gaseous SiF3(NiPr2), name: (diisopropylamino)trifluorosilane by binary-encounter-Bethe (BEB) theory on Hartree-Fock orbitals with an ωB97M-V threshold (remark: not checked against measurements) → total electron-impact ionization cross section at 70 eV 21.1 Å², total electron-impact ionization cross section at 100 eV 21.3 Å², total electron-impact ionization cross section at 200 eV 17.8 Å², total electron-impact ionization cross section at 500 eV 10.9 Å², total electron-impact ionization cross section at 1000 eV 6.70 Å²
the gas-phase dissociative ionization e⁻ + TeHCl → TeCl + H⁺ + 2 e⁻ by PBE0-D3(BJ)//ωB97X-D3(BJ) (remark: not checked against measurements) → thermodynamic threshold energy at 0 K 16.14 eV